The reaction O-H* + Ru(C6H6)(chd) → O-Ru(chd)(C6H6·H)* (Ru(C6H6)(chd) = (benzene)(1,3-cyclohexadiene)ruthenium) on model SiOCH: methylated a-SiO2, 2.8 Si-CH3 nm⁻², 1.4 OH nm⁻² (supercell area of 1.45 nm²) was studied in r2SCAN+rVV10 (remark: one patch of a glass that a learned potential made; the slab may have a lower form), where its dTS(H–C) of the bond formed in the reaction equals 1.37 Å, its dTS(Ru–O) of the bond formed in the reaction equals 2.17 Å, its O–H separation at the saddle point for the bond that breaks equals 1.26 Å and its lower limit on the imaginary-mode wavenumber at the TS equals 1163 cm^-1.